beta-quartz-type BeF$_2$(10$\bar{1}$1), film thickness 13.3 Å; SCAN; conduction band minimum below the vacuum level 2.5 eV
NaLiSe in F-43m, (110) surface, 9.2 Å film; SCAN (remark: doubtful: the cells may differ in a second way, such as a distortion that only some of them made, so their differences needn't come from the stated change); conduction band minimum below the vacuum level 1.8 eV
BaTeO$_3$(001) in P2$_1$/m, film thickness 13.5 Å; HSE06@PBE; conduction band minimum below the vacuum level 2.2 eV
romarchite (SnO), two-dimensional crystal, 2 monolayers; PBE+D3(BJ); conduction band minimum below the vacuum level 3.5 eV; vs experiment: SnO (P4/nmm): electron affinity = 3.8 eV (printed film about 4 nm thick, UPS)
CdHgZnSe3 in P3m1, (11-20) surface, 8.4 Å film; PW91; conduction band minimum below the vacuum level 4.4 eV
BaPbSn$_2$F$_8$, neutral fluorine vacancy (site 4 of 4) in a sheet, cell size N$_{atoms}$ = 24; MS2 (remark: doubtful); conduction band minimum below the vacuum level 2.3 eV
cubic GeTe(100), film thickness 12.0 Å; DFT (LDA); conduction band minimum below the vacuum level 4.0 eV; vs experiment: GeTe (R3m): electron affinity = 4.2 eV (2e+20 carriers per cm³, from Al-Al2O3-GeTe junction, tunnelling)
Al$_2$InGaTeSe$_3$ in Cm, two-dimensional crystal, 4 monolayers; PBE+D3(BJ) (remark: doubtful); conduction band minimum below the vacuum level 4.6 eV
ordered In$_{0.5}$Ga$_{0.5}$N(11$\bar{2}$0) in P3m1, film thickness 8.4 Å; HSE06@PBE; conduction band minimum below the vacuum level 4.4 eV
AlB$_5$N$_6$ in Cm, two-dimensional crystal, number of layers: 1; DFT (LDA) (remark: doubtful); conduction band minimum below the vacuum level 2.8 eV
In$_2$AlN$_3$(100) in Cmc2$_1$, film thickness 10.3 Å; DFT-PBE; conduction band minimum below the vacuum level 4.4 eV
BN, two-dimensional crystal; DFT-PBE; conduction band minimum below the vacuum level 1.2 eV
rock-salt ZnO(001) in Fm$\bar{3}$m, film thickness 4.3 Å; HSE06@PBE; conduction band minimum below the vacuum level 4.1 eV; vs experiment: ZnO (P63mc): electron affinity = 4.3 eV (n-type)
TaVO5 in P21/m, (010) surface, 5.6 Å film; DFT-PBEsol; conduction band minimum below the vacuum level 4.8 eV
GaAlAsSb in P3m1, (11-20) surface, 8.4 Å film; rSCAN; conduction band minimum below the vacuum level 3.9 eV
ordered Ge$_{0.4}$Si$_{0.6}$(100) in C2/m, 9.8 Å film with H-terminated surfaces; DFT-PBEsol; conduction band minimum below the vacuum level 3.6 eV
Gd2O3, (0001) film, about 12 Å thick; r²SCAN+D3(BJ)-ATM; conduction band minimum below the vacuum level 1.9 eV
TlGaSeTe in P3m1, sheet, 1 layer; DFT-HSE06 (remark: doubtful); conduction band minimum below the vacuum level 3.6 eV
hexagonal LiZnSb in P63mc, (10-10) surface, 15.5 Å film; PBE+D3(BJ); conduction band minimum below the vacuum level 3.9 eV
Sn$_3$SSe$_5$, phosphorus on the selenium site (site 4 of 5) in a sheet, substitution level 1/15; DFT-HSE06 (remark: doubtful); conduction band minimum below the vacuum level 6.1 eV
BaThTe$_4$(110) in C2/m, film thickness 11.4 Å; r²SCAN+D4; conduction band minimum below the vacuum level 3.6 eV
ordered In$_{0.5}$Al$_{0.5}$N(11$\bar{2}$0) in P3m1, film thickness 10.0 Å; DFT-PBEsol; conduction band minimum below the vacuum level 4.4 eV
BaHfTe$_3$(100) in Pnma, film thickness 8.0 Å; DFT-PBE; conduction band minimum below the vacuum level 4.4 eV
Sc$_3$InAlN$_5$(110) in I4mm, film thickness 8.8 Å; RPBE; conduction band minimum below the vacuum level 2.4 eV